ωB97M-V//PBE0-D3(BJ) gives the gas-phase reaction Pt(CO)3(CNMe) → Pt(CO)2(CNMe) + CO (CNMe: methyl isocyanide) (remark: not checked against measurements) a ΔH_diss(298 K) of the bond of 45.6 kJ/mol, a Gibbs free energy of reaction at 298 K and 1 bar of -3 kJ/mol, a Gibbs free energy of reaction at 500 K and 1 bar of -37 kJ/mol and a Gibbs free energy of reaction at 700 K and 1 bar of -71 kJ/mol.

PBEsol ΔSCF on r2SCAN+rVV10 geometries gives a surface Ti atom (bonded to 8 Si, and to In of the adsorbate; 0.1 Å below the adsorbate-free surface's top heavy atom) beside reacted InMe3 (split into C2H6In (on Si and Ti) and CH3 (on Si)) on bare C54-TiSi2(001) (coverage 0.64 per nm²) (remark: its lab check passed, but had no case like this; the thin slab distorts; the surface is metastable, as it has a lower form; its calibration, in a metal, may not carry over; other products may be lower) a Ti 2p3/2 core-level binding energy relative to E_F (calibrated against one experimental peak) of 453.82 eV.

scalar-relativistic ωB97M-V predicts that an isolated pair of neutral Li and Ag atoms (lowest electronic state found, head-on collision, by centre-of-mass energy) (remark: not checked against measurements) has a minimum approach distance at an energy of 1 eV of 1.590 angstrom, a minimum approach distance at an energy of 3 eV of 1.449 angstrom, a minimum approach distance at an energy of 10 eV of 1.215 angstrom, a minimum approach distance at an energy of 30 eV of 0.979 angstrom, a minimum approach distance at an energy of 100 eV of 0.721 angstrom and a minimum approach distance at an energy of 300 eV of 0.506 angstrom.

LAK on r2SCAN geometries gives a Zn atom (neighbours O at 1.86, 1.88 and 1.89 Å; nearest metal Ga at 2.94 Å; 3.48 Å from the defect) at interstitial H (charge +1; as a hydroxyl; nearest metals Ga at 2.4 Å, In at 2.7 Å, Ga at 2.8 Å, Zn at 2.9 Å and In at 3.5 Å) in low-density amorphous structure of InGaZnO₄ at 5.53 grams per cubic centimetre (remark: such values missed their lab check; a learned potential made the glass) a ⁶⁷Zn C_Q of 56.7 MHz and an asymmetry parameter η of the electric field gradient tensor of 0.18.

transition-state theory on rev-vdW-DF2//r2SCAN+rVV10 gives methoxo(methyl)bis(methylcyclopentadienyl)hafnium adsorbed on a full inhibitor layer of bis(dimethylamino)dimethylsilane (bound by SiMe2(NMe2)2 → SiC6H17N2* + ½ H2; 1.9 per nm²), less one molecule per cell, on bare Ru(0001) surface (supercell area of 1.57 nm²) (remark: not checked against measurements; with estimated vibrations) an Arrhenius desorption activation energy of the intact molecule at 250 °C of 1.28 eV, a log10[k_des,mol (s⁻¹)] at 150 °C of 6.1, a log10[k_des,mol (s⁻¹)] at 250 °C of 9.0 and a log10[k_des,mol (s⁻¹)] at 350 °C of 11.0.

r2SCAN+rVV10 gives scandium-doped wurtzite GaN (8.33% of cation sites) (zero pressure, one Ga₄₄Sc₄N₄₈ SQS) (remark: not checked against measurements) a static relative permittivity ε_r normal to c at constant strain of 9.84 and a static k value along c at fixed strain of 11.10.

PBEsol (partly with r2SCAN force constants) + T-matrix and Boltzmann transport predicts that interstitial lithium (Liᵢ) in 3C-CSi [F4̄3m, cubic] (N_defect = 1e20 cm^-3, charge state +1, free-carrier scattering omitted) (remark: the same calculation in r2SCAN missed its lab check on dopants that give free carriers; the defect's scattering is probably a little low; may not be converged in the phonon mesh) has a lattice thermal conductivity (LTC) at T = 200 K of 640 W m⁻¹ K⁻¹, a lattice thermal conductivity (LTC) at T = 400 K of 261 W m⁻¹ K⁻¹ and a lattice thermal conductivity (LTC) at T = 600 K of 166 W m⁻¹ K⁻¹.

transition-state theory on rev-vdW-DF2//r2SCAN+rVV10 gives the reaction Si-H* + HfI4 → Si-HfI3* + HI on Si(100)-(2×1), with one H on each dimer atom (1.18 nm² cell, gas at 10 Pa) (remark: this method missed its lab check on sticking probabilities; with estimated vibrations) a log10 of the surface reaction rate constant relative to the adsorbed state, k in s⁻¹, T = 250 °C of -3.4.

r2SCAN+rVV10 gives Rh6 adsorbed on the fluorinated α-Al₂O₃(0001) surface with 15.3 bridging F atoms per nm² (lowest-energy 3D or upright configuration) (remark: its magnetic state differs between methods) a minimum intra-cluster Rh-Rh bond length of 2.47 angstrom, a min. distance to a surface fluorine atom of 2.56 angstrom, a net atomic charge summed over the cluster, Bader method of 0.08 e, a total Hirshfeld spin moment of the cluster of 12.0 μ_B and a cluster–substrate binding energy excluding the relaxation of the detached cluster (positive = bound) of 0.63 eV.

PBE0-D3(BJ)/SMD//B3LYP-D4 predicts that the aqueous cleavage of the Si-C bond of Si(OH)3-CH=CH2 (a cluster model of a low-k film, as made or after a plasma) by HF2⁻ (associative attack at 1 molar etchant, with 3 more water molecules included explicitly) (remark: this method missed its lab check) has a ΔG(separated reactants → reactant complex) at 25 °C of 6.7 kJ/mol, a Gibbs free energy of the first transition state (Si-F bond formation) relative to the separated reactants at 25 °C of 60.5 kJ/mol, a ΔG(INT) vs. separated reactants (adduct, 25 °C) of 37.3 kJ/mol, a free energy of the second transition state (Si–C bond breaking and hydrogen transfer) relative to the isolated reactants at 25 °C of 119.7 kJ/mol and a Gibbs free energy of the product complex relative to the separated reactants at 25 °C of -88.7 kJ/mol.

r2SCAN+rVV10 gives the BCl₃/amorphous SiO₂ adsorption system, dried surface with strained, exposed silicon and 1.4 free OH per nm² (molecular adsorption, coverage 0.69 nm⁻²) (remark: one small patch, and a learned potential made the glass; the surface is metastable, as it has a lower form; at best metastable, as a reacted form is lower in r2SCAN+rVV10) a Q_Bader(adsorbate), net of -0.03 e and a vacuum level shift ΔE_vac due to adsorption of 0.33 eV.

B2GP-PLYP-D3(BJ)//ωB97X-D3(BJ) gives the gas-phase dissociative ionization e⁻ + TiCl2(OMe)2 → TiCl2(OMe) + OCH3⁺ (rearranged) + 2 e⁻ (remark: not checked against measurements) a thermochemical onset at 0 K of 11.36 eV.

ωB97M-V//PBE0-D3(BJ) gives the gas-phase reaction B(nPr)3 → B(nPr)2 + nPr (remark: not checked against measurements) a ΔH_diss(298 K) of the bond of 421.6 kJ/mol, a Gibbs free energy of reaction at 298 K and 1 bar of 361 kJ/mol, a Gibbs free energy of reaction at 500 K and 1 bar of 318 kJ/mol and a Gibbs free energy of reaction at 700 K and 1 bar of 276 kJ/mol.

r2SCAN+rVV10//rev-vdW-DF2 gives the surface reaction W(OH)_ads → WO_ads + H_ads on single-crystal W(110) (remark: the same calculation in rev-vdW-DF2 missed its lab check) a reaction barrier measured from the adsorbed reactant of 1.05 eV.

r2SCAN+rVV10//rev-vdW-DF2 gives the decomposition of chemisorbed or physisorbed AlClF to surface-bound AlF and Cl on Al/Rh-terminated RhAl(110) (remark: the same calculation in rev-vdW-DF2 missed its lab check) a reaction barrier measured from the adsorbed reactant of 0.24 eV.

HSE06 on r2SCAN geometries predicts that the 12 Ga atoms in non-crystalline In–Ga–Zn oxide with [In]:[Ga]:[Zn] = 2:1:3 (defect-free, melt-quenched sample 2) (remark: such values missed their lab check; a learned potential made the glass) has a mean abs(C_Q) of Ga-71 over all sites of 14.3 MHz, an average absolute nuclear quadrupole coupling constant (C_Q) of ⁷¹Ga for the 9 sites with 4-fold oxygen coordination of 12.8 MHz and an average absolute nuclear quadrupole coupling constant (C_Q) of ⁷¹Ga for the 3 sites with 5-fold oxygen coordination of 18.9 MHz.

rev-vdW-DF2 predicts that the reaction SiCl* + H* → HCl* + Si* on Co/Si-terminated CoSi(100) precovered with 16.2 Si per nm² (A = 1.17 nm²) (remark: this method missed its lab check on clean surfaces' barriers; the surface itself rearranges; the layer rearranges into a lower form than its reference; the barrier may be far too high, as the path may not begin at the reactant's lowest pose; the layer is metastable) has a reverse activation energy relative to the separately adsorbed products of 0.87 eV.

PBEsol ΔSCF on r2SCAN+rVV10 geometries predicts that an O atom (bonded to C and Si) of intact adsorbed Si(OEt)4 on bare Mo(110) (coverage 0.89 per nm²) (remark: not checked against measurements; partly dissociated, with a bond stretched by over 18%; the hole is probably overscreened in this small cell) has a core-level O 1s binding-energy shift (relative to O bonded to C and Si in gaseous Si(OEt)4, after adding the adsorbate-free surface's work function) of -0.66 eV.

harmonic transition-state theory on RPBE//rev-vdW-DF2 predicts that the reaction cyclo[CH(O)CHCHCHCHCH]* + O* → cyclo[CCHCH(O)CHCHCH]* + OH* on Ir(111) has a common logarithm of the rate constant of the forward reaction in s⁻¹ per site, at 200 °C and unit coverages of -4.1, a common logarithm of the rate constant of the forward reaction in s⁻¹ per site, at 300 °C and unit coverages of -1.1, a common logarithm of the rate constant of the forward reaction in s⁻¹ per site, at 400 °C and unit coverages of 1.1 and a log10 of the backward rate constant in site⁻¹ s⁻¹ at 300 °C and unit coverages of 5.1.

PBE0-D3(BJ) predicts that gaseous CF4 has a r(C-F) between the central atom and the ligand of 1.318 angstrom, a q(C) of the central atom, IAO of 1.14 e and a Bader charge of the central C atom of 2.59 e.

CCSD(T)//ωB97X-D3(BJ) predicts that gaseous Ru(EtCp) (name: (ethylcyclopentadienyl)ruthenium) has a vertical IE of 5.48 eV.

rev-vdW-DF2 gives Al(N(CH₃)₂)Cl bound to the Al termination of Al₃Ta(110) (remark: this method missed its lab check) a formation energy relative to Al(s), CH₄(g), NH₃(g), HCl(g) and H₂(g) of -1.14 eV.

r2SCAN+rVV10 gives gadolinium-doped wurtzite GaN (8.33% of cation sites) (zero pressure, one Ga₄₄Gd₄N₄₈ SQS) (remark: this method missed its lab check) a high-frequency relative permittivity ε_∞ perpendicular to c of 5.65 and an ε∞ (E ∥ c) of 5.79.

CCSD(T)//ωB97X-D3(BJ) predicts that the gas-phase ligand-exchange reaction AlH(CH₃)₂ + Al(C₂H₅)₃ → AlH(C₂H₅)(CH₃) + Al(C₂H₅)₂(CH₃) (remark: not checked against measurements) has an enthalpy change from reactants to products at 298 K of 0.1 kJ/mol.

r2SCAN + SOC + Boltzmann transport with a constant mean free path predicts that Zr2Cd [I4/mmm] (r2SCAN structure) (remark: the same calculation in r2SCAN missed its lab check; a component's sign depends on the scattering that is assumed) has a low-field ordinary Hall constant at 295 K for a field applied along the a direction (positive if hole-like) of 4.71 ×10⁻¹⁰ m³/C, an ordinary part of the weak-field Hall coefficient at 295 K for H//c (R_H < 0 if electron-like) of -0.866 ×10⁻¹⁰ m³/C and a direction-averaged initial slope dρ_H/dB of the ordinary Hall resistivity at 295 K (negative if electron-like) of 2.85 ×10⁻¹⁰ m³/C.

PBEsol gives polar orthorhombic (Pca21) HfO2 ((001) film at +1% biaxial strain, uniform polarization reversal with the polar and spacer layers swapping roles) (remark: the same calculation in r2SCAN+rVV10 missed its lab check; real films switch at far lower fields) an E_c,int from the path's maximum slope, forward direction of 18.2 MV/cm and a backward intrinsic coercive field (maximum-slope estimate from the switching path) of 17.6 MV/cm.

BEEF-vdW on rescaled rev-vdW-DF2 geometries predicts that Sb-substituted Mo₃Si(110) (Si-terminated, one Si → Sb, site depth 3.2 Å) (remark: the same calculation in rev-vdW-DF2 missed its lab check on pure metals) has a ΔE for host + SbH₃(g) → host with Sb in place of one Si + 3/2 H₂(g) + Si(s) of 0.52 eV.

r2SCAN-D4/SMD//B3LYP-D4 gives the aqueous cleavage of the B-O bond of B(OH)2-OSi(OH)3 (a cluster model of borosilicate glass) by HF2⁻ (3 further explicit waters, etchant at 1 mol/L, associative path) (remark: this method missed its lab check; a lower path may exist) a largest free energy barrier at 25 °C measured from the reactants or any preceding minimum of 34.2 kJ/mol and a log10 of the pseudo-first-order Eyring rate constant per bond in s⁻¹ at 25 °C and 1 mol/L etchant of 6.8.

ωB97M-V without VV10//ωB97X-D3(BJ) predicts that gaseous SnCl3(NC4H8) (name: trichloro(pyrrolidino)tin) has a μ_tot of 3.15 D.

ωB97M-V with measured sublimation enthalpies gives the reaction 1/2 [RhCl(CO)2]2(g) + 1/6 B2H6(g) → Rh(s) + 1/3 BCl3(g) + 2 CO(g) + 1/2 H2(g) (remark: this method missed its lab check) a ΔH_r at 298 K of 0.04 eV.

r2SCAN+rVV10 gives Si-alloyed polar Pca2₁ HfO₂ with Si on 6.25% of cation sites (lattice-matched to the polar phase's (111) plane under -1% biaxial strain, own minimum-energy orientation, cation disorder from a single Hf₃₀Si₂O₆₄ SQS) (remark: not checked against measurements) a min(a_pc, b_pc, c_pc) of 4.972 angstrom, an intermediate pseudo-cubic cell parameter of 5.011 angstrom and a maximum pseudocubic lattice parameter of 5.257 angstrom.

PBEsol predicts that the ZrN(100)-supported Al_6 cluster (bare support) (minimum-energy configuration found, non-reacted with the surface) (remark: the same calculation in r2SCAN+rVV10 missed its lab check) has a cluster binding energy per atom vs. separated adatoms on the surface (positive = bound) of 0.36 eV, an adatom detachment energy (one atom, final state an isolated adatom) of 0.48 eV, an energy per atom relative to the bulk metal of 0.09 eV, an average energy per atom needed to remove all atoms of the cluster from the surface to vacuum as free atoms of 3.72 eV, a ΔE of fission into supported clusters of size 4 and 2 of 0.05 eV and a ΔE of fission into supported clusters of size 3 and 3 of 0.45 eV.